Calculated properties

According to DFT (LDA), an anatase cell of 16 TiO2 units with 1 Ga and 1 V occupying Ti positions (most stable configuration found, fully relaxed cell, P1 symmetry, ideal anatase axes with a ≤ b) (remark: not checked against measurements; includes local shifts around the defects) has a mean polar displacement Δ_Ti along a of 0.005 angstrom, a polar displacement parallel to b averaged over titanium sites of 0.004 angstrom and an avg. Ti polar shift ∥ c of 0.000 angstrom.

According to DFT (LDA), La/Sc co-doped CaTiO3 perovskite (4 La replacing Ca and 4 Sc replacing Ti per 8 f.u.) (stress-free P1 structure, one SQS configuration, axes of the pseudocubic cell with a ≤ b ≤ c) (remark: not checked against measurements; the perovskite cell's tilts and polarity may come from its cation order; includes local shifts around the defects) has a mean polar displacement Δ_Ti along a of 0.015 angstrom, a polar displacement parallel to b averaged over titanium sites of 0.008 angstrom and an avg. Ti polar shift ∥ c of 0.036 angstrom.

According to DFT-PBEsol, Ruddlesden-Popper Sr4Ti3O10 with 4 Pb for Sr in 2 formula units (lowest arrangement found, stress-free, space group P1, the ideal Ruddlesden-Popper cell's axes a ≤ b) (remark: not checked against measurements; includes local shifts around the defects) has a mean polar displacement Δ_Ti along a of 0.001 angstrom, a polar displacement parallel to b averaged over titanium sites of 0.041 angstrom and an avg. Ti polar shift ∥ c of 0.007 angstrom.

According to r²SCAN+rVV10, a (110) SrTiO3/SrHfO3 perovskite SL (cation planes per layer: 3 and 1, stress: zero, space group: P21, axes: pseudocubic with a ≤ b) (remark: not checked against measurements; omits the quantum motion that keeps real SrTiO3 non-polar) has a mean polar displacement Δ_Ti along a of 0.000 angstrom, a polar displacement parallel to b averaged over titanium sites of 0.000 angstrom and an avg. Ti polar shift ∥ c of 0.126 angstrom.